crystal  case  theory  remark  result
gaseous Sb(SiH3)2⁺  singlet, cation of: bis(silyl)antimony  ωB97X-D3(BJ)  -  zero-point vibrational energy 1.353 eV
gaseous GaH2I  name: dihydridoiodogallium  ωB97X-D3(BJ)  -  zero-point vibrational energy 0.383 eV
gaseous WH2Cl3⁻  triplet, anion of: trichlorodihydridotungsten  ωB97X-D3(BJ)  -  zero-point vibrational energy 0.459 eV; lowest harmonic vibrational wavenumber 60 cm^-1; highest harmonic vibrational frequency 2031 cm^-1
gaseous MoO2HCl  name: chlorohydridodioxomolybdenum  ωB97X-D3(BJ)  -  zero-point vibrational energy 0.415 eV; lowest harmonic vibrational wavenumber 187 cm^-1; highest harmonic vibrational frequency 2010 cm^-1
gaseous PtS⁺  quartet, cation of: platinum monosulfide  ωB97X-D3(BJ)  -  zero-point vibrational energy 0.030 eV; harmonic wavenumber (ω_e) 480 cm^-1
gaseous TeCl(NEtMe)⁻  doublet, anion of: chloro(ethylmethylamido)tellurium  ωB97X-D3(BJ)  -  zero-point vibrational energy 3.003 eV
gaseous TiPhCl3⁺  doublet, cation of: trichloro(phenyl)titanium  ωB97X-D3(BJ)  -  zero-point vibrational energy 2.547 eV
gaseous Mn(CO)5⁻  singlet, anion of: pentacarbonylmanganese  ωB97X-D3(BJ)  -  zero-point vibrational energy 1.163 eV
gaseous Ge(OMe)4⁻  doublet, anion of: tetramethoxygermane  ωB97X-D3(BJ)  -  zero-point vibrational energy 4.513 eV
gaseous Zn(OMe)2  name: dimethoxozinc  ωB97X-D3(BJ)  -  zero-point vibrational energy 2.261 eV
gaseous TiCl3(NC4H8)⁺  doublet, cation of: trichloro(pyrrolidino)titanium  ωB97X-D3(BJ)  the ion is at best metastable  zero-point vibrational energy 3.347 eV
gaseous Si(NH2)(NMe2)⁺  doublet, cation of: amido(dimethylamido)silicon  ωB97X-D3(BJ)  -  zero-point vibrational energy 2.996 eV
gaseous ReO(NMe2)⁻  doublet, anion of: (dimethylamido)oxorhenium  ωB97X-D3(BJ)  -  zero-point vibrational energy 2.281 eV
gaseous Ga(allyl)⁺  doublet, cation of: (allyl)gallium  ωB97X-D3(BJ)  -  zero-point vibrational energy 1.853 eV
gaseous Si(GeH3)(OMe)3⁺  doublet, cation of: (germyl)trimethoxysilane  ωB97X-D3(BJ)  -  zero-point vibrational energy 4.154 eV
gaseous NbO(OH)2  name: dihydroxooxoniobium  ωB97X-D3(BJ)  -  zero-point vibrational energy 0.781 eV; lowest harmonic vibrational wavenumber 70 cm^-1; highest harmonic vibrational frequency 3954 cm^-1
gaseous OEt⁺  singlet, rearranged, cation of: ethoxyl radical  ωB97X-D3(BJ)  -  zero-point vibrational energy 1.876 eV; lowest harmonic vibrational wavenumber 148 cm^-1; highest harmonic vibrational frequency 3681 cm^-1
gaseous GaMe(NMe2)2⁻  doublet, anion of: bis(dimethylamido)(methyl)gallium  ωB97X-D3(BJ)  the ion is at best metastable  zero-point vibrational energy 5.371 eV
gaseous Al(OH)3⁻  doublet, anion of: trihydroxoaluminium  ωB97X-D3(BJ)  the ion is at best metastable  zero-point vibrational energy 1.071 eV; lowest harmonic vibrational wavenumber 78 cm^-1; highest harmonic vibrational frequency 3919 cm^-1
gaseous BCl3(OMe2)⁻  doublet, in loosely held pieces, anion of: trichloro(dimethyl ether)boron  ωB97X-D3(BJ)  -  zero-point vibrational energy 2.207 eV
gaseous InH3(NH3)⁻  doublet, in loosely held pieces, anion of: amminetrihydridoindium  ωB97X-D3(BJ)  -  zero-point vibrational energy 1.402 eV; lowest harmonic vibrational wavenumber 66 cm^-1; highest harmonic vibrational frequency 3592 cm^-1
gaseous RuOI2  name: diiodooxoruthenium  ωB97X-D3(BJ)  a ground state's spin is unsure  zero-point vibrational energy 0.122 eV
gaseous SiO  name: silicon monoxide  ωB97X-D3(BJ)  -  zero-point vibrational energy 0.080 eV; harmonic wavenumber (ω_e) 1296 cm^-1
gaseous InH3(AsH3)⁺  doublet, in loosely held pieces, cation of: (arsine)trihydridoindium  ωB97X-D3(BJ)  -  zero-point vibrational energy 1.156 eV; lowest harmonic vibrational wavenumber 47 cm^-1; highest harmonic vibrational frequency 4282 cm^-1
gaseous GaMe(OMe)2⁻  doublet, anion of: dimethoxo(methyl)gallium  ωB97X-D3(BJ)  -  zero-point vibrational energy 3.179 eV
gaseous Zr(SH)3⁻  singlet, rearranged, anion of: tris(sulfanyl)zirconium  ωB97X-D3(BJ)  -  zero-point vibrational energy 0.673 eV; lowest harmonic vibrational wavenumber 86 cm^-1; highest harmonic vibrational frequency 2744 cm^-1
gaseous La(iPrCp)3⁻  doublet, rearranged, anion of: tris(isopropylcyclopentadienyl)lanthanum  ωB97X-D3(BJ)  -  zero-point vibrational energy 13.743 eV
gaseous SiMe(OSiH3)  name: methyl(siloxo)silicon  ωB97X-D3(BJ)  -  zero-point vibrational energy 1.796 eV
gaseous AsCl2(SH)  name: dichloro(sulfanyl)arsine  ωB97X-D3(BJ)  -  zero-point vibrational energy 0.340 eV; lowest harmonic vibrational wavenumber 122 cm^-1; highest harmonic vibrational frequency 2740 cm^-1
gaseous CNMe  name: methyl isocyanide  ωB97X-D3(BJ)  -  zero-point vibrational energy 1.241 eV; lowest harmonic vibrational wavenumber 278 cm^-1; highest harmonic vibrational frequency 3169 cm^-1
gaseous CF3SH  name: trifluoromethanethiol  ωB97X-D3(BJ)  -  zero-point vibrational energy 0.647 eV; lowest harmonic vibrational wavenumber 199 cm^-1; highest harmonic vibrational frequency 2761 cm^-1
gaseous TiCpF⁺  doublet, cation of: (cyclopentadienyl)fluorotitanium  ωB97X-D3(BJ)  -  zero-point vibrational energy 2.363 eV